1. Ba2ScTaO6 (space group P4/mmm), P4/mmm order with 67% unlike pairs: PBEsol (remark: doubtful) harmonic average of the effective mass of holes over crystal directions 0.718 mₑ
2. trigonal ordered In0.75Ga0.25Se0.5S0.5 (space group P3m1, trigonal): PBE+D3(BJ) harmonic average of the effective mass of holes over crystal directions 0.225 mₑ
3. K3Cl2I (space group P-6m2), at 6 GPa: PBEsol harmonic average of the effective mass of holes over crystal directions 0.735 mₑ
4. monoclinic ZnCd2WN4 (space group Pc, monoclinic), biaxial ε_∥ = +1.5%, (001) plane: PBEsol harmonic average of the effective mass of holes over crystal directions 1.230 mₑ, total energy per atom referenced to zero strain 3.614 meV atom⁻¹, average in-plane stress (σ_xx + σ_yy)/2 (tensile > 0) 2.851 GPa
5. orthorhombic TiSi2O6 (space group C222, orthorhombic), biaxial ε_∥ = +1.2%, (100) plane: LDA (remark: doubtful) harmonic average of the effective mass of holes over crystal directions 2.071 mₑ
6. tetragonal Ba2AlTaO6 (space group P4/mmm, tetragonal), biaxial ε_∥ = -2%, (100) plane: vdW-DF-C09 harmonic average of the effective mass of holes over crystal directions 1.335 mₑ
7. rhombohedral ScInGa2O6 (space group R3, rhombohedral): r2SCAN (remark: doubtful) harmonic average of the effective mass of holes over crystal directions 1.946 mₑ
8. BiIn3O6 (space group R3), +2% biaxial strain in the (0001) plane: PBEsol harmonic average of the effective mass of holes over crystal directions 2.281 mₑ, total energy per atom referenced to zero strain 8.624 meV atom⁻¹, average in-plane stress (σ_xx + σ_yy)/2 (tensile > 0) 5.239 GPa
9. LaYGa2O6 (space group P4/mmm): TPSS (remark: doubtful) harmonic average of the effective mass of holes over crystal directions 0.850 mₑ
10. rhombohedral KSn4P3O12 (space group R3c, rhombohedral), biaxial ε_∥ = -1.2%, (0001) plane: revTPSS harmonic average of the effective mass of holes over crystal directions 2.166 mₑ
11. tetragonal LaOCl (space group P4/nmm, tetragonal), (100) in-plane biaxial strain of +4.5%, no out-of-plane cell relaxation: PBE (remark: doubtful) harmonic average of the effective mass of holes over crystal directions 1.097 mₑ
12. rhombohedral SbScSe2Te (space group R3m, rhombohedral): PBE+D3(BJ) harmonic average of the effective mass of holes over crystal directions 0.501 mₑ
13. orthorhombic PbZnSSe (space group Pmm2, orthorhombic): r2SCAN harmonic average of the effective mass of holes over crystal directions 0.547 mₑ
14. orthorhombic Cs2HgSe2 (space group Pbam, orthorhombic): PBEsol (remark: doubtful) harmonic average of the effective mass of holes over crystal directions 2.822 mₑ
15. triclinic As5P3O12 (space group P1, triclinic): PBE+D3(BJ) (remark: doubtful) harmonic average of the effective mass of holes over crystal directions 4.180 mₑ
16. B4 MgS: WC harmonic average of the effective mass of holes over crystal directions 0.680 mₑ
17. W2MoO9 (space group P-3m1), -1.6% uniaxial strain along [0001]: PBE (remark: doubtful: the gap is so narrow that the bands may be inverted) harmonic average of the effective mass of holes over crystal directions 1.671 mₑ
18. tetragonal SnZnO2 (space group P4mm, tetragonal): LDA harmonic average of the effective mass of holes over crystal directions 0.826 mₑ
19. monoclinic SnWO5 (space group Cm, monoclinic), 2.5 GPa: PBEsol (remark: doubtful) harmonic average of the effective mass of holes over crystal directions 5.332 mₑ
20. orthorhombic Mg2ZnO3 (space group Immm, orthorhombic), biaxial ε_∥ = +1.5%, (001) plane: PBEsol (remark: doubtful) harmonic average of the effective mass of holes over crystal directions 2.422 mₑ
21. Hf2Pt2S7Se (space group Cm): PBEsol harmonic average of the effective mass of holes over crystal directions 1.158 mₑ
22. Zr4Se3S5 (space group Cm): LDA (remark: doubtful: the gap is so narrow that the bands may be inverted) harmonic average of the effective mass of holes over crystal directions 0.542 mₑ
23. tetragonal Ba2ZrSnO6 (space group P4/mmm, tetragonal): rSCAN harmonic average of the effective mass of holes over crystal directions 1.264 mₑ
24. rhombohedral LaLuAl2O6 (space group R32, rhombohedral), uniaxial [0001] strain of -1%: PBEsol harmonic average of the effective mass of holes over crystal directions 0.916 mₑ, total energy per atom referenced to zero strain 1.224 meV atom⁻¹, uniaxial tensile stress (negative in compression) -3.519 GPa